Computed values

- monoclinic As2 In2 K2 O1 [No. 12]: PBEsol bulk modulus 29 GPa
- monoclinic Ca2 O5 W1 [No. 5]: PET-OMAD-S (machine-learned potential) bulk modulus 87 GPa
- tetragonal ordered BeZn0.5Hg0.5Se2 [No. 82]: PET-OMat-S (machine-learned potential) bulk modulus 60 GPa
- trigonal C1 N1 Si2 Zr4 [No. 164]: PET-MAD-S 1.6 (machine-learned potential) bulk modulus 149 GPa
- tetragonal Co1 Pt5 [No. 123]: EAM (force field) bulk modulus 269 GPa
- MgSbS2Cl [C2/m]: PET-OMAD-S (machine-learned potential) bulk modulus 36 GPa
- Hf6Ag5Au [Cmm2]: PBEsol bulk modulus 137 GPa
- monoclinic Al2 As1 Ga1 N2 [No. 8]: PET-MAD-S 1.6 (machine-learned potential) bulk modulus 142 GPa
- triclinic ordered GaAlTe2.5Se0.5 [No. 1]: PBEsol bulk modulus 26 GPa
- rhombohedral ordered In0.4Al0.6As0.8P0.2 [No. 160]: PET-OMAD-S (machine-learned potential) bulk modulus 64 GPa
- trigonal Br3 Cs1 K2 [No. 164]: PBEsol bulk modulus 14 GPa
- CaMg2CdO4 [Cmmm]: PBEsol bulk modulus 139 GPa
- cubic In1 Ni1 Pd1 Sc1 [No. 216]: PBEsol bulk modulus 135 GPa
- YNiSiN [P4/nmm]: SevenNet-l3i5 (machine-learned potential) bulk modulus 148 GPa
- La3PS2 [Immm]: HSE06 bulk modulus 83 GPa
- Ba2SrS3 [Immm]: MACE-MPA-0 (machine-learned potential) bulk modulus 44 GPa
- trigonal Al4 As1 Ga2 Sb5 [No. 156]: PET-OMat-S (machine-learned potential) bulk modulus 50 GPa
- monoclinic Mg1 Pb1 Sr2 Te4 [No. 10]: PET-OMAD-S (machine-learned potential) bulk modulus 37 GPa
- monoclinic ordered Cs0.25Rb0.75Cl2 [No. 8]: PET-OMAD-S (machine-learned potential) bulk modulus 14 GPa
- tetragonal Hg2 Se1 Te2 Zn1 [No. 119]: PBEsol+D3 bulk modulus 52 GPa
- orthorhombic Ag1 Hf1 In1 Sn1 [No. 47]: PET-OMAD-S (machine-learned potential) bulk modulus 93 GPa
- tetragonal Cr4 Ir1 Rh3 [No. 139]: PET-OMat-S (machine-learned potential) bulk modulus 169 GPa
- tetragonal Ga1 O4 Sr2 [No. 139]: PBEsol bulk modulus 114 GPa
- rhombohedral Au1 C4 N4 Na3 [No. 161]: HSE06 bulk modulus 20 GPa